## S at the asymmetric 60° grain boundary (-9 3 4)/(-5 -1 20) in C11b MoSi2, minimum-energy arrangement found, solute density 3.32 atoms nm⁻²
r2SCAN meta-GGA results
remark: the solute changed the boundary's structure; a lower structure may exist
nearest-neighbour S–Si spacing (minimum): 2.27 Å
average Voronoi volume of the S solute atoms: 17.9 Å³